Simulation summary

trirutile NiTa2O6; r2SCAN+U; Λ50 (r2SCAN+U phonon BTE, 300 K) 20.1 nm; Γ_4ph/Γ_total of heat-carrying phonons at 300 K (r2SCAN+U, BTE) 11.9 %
Ni2Ge3O8 in No. 12; r2SCAN+U; Λ50 (r2SCAN+U phonon BTE, 300 K) 102.5 nm; Γ_4ph/Γ_total of heat-carrying phonons at 300 K (r2SCAN+U, BTE) 3.0 %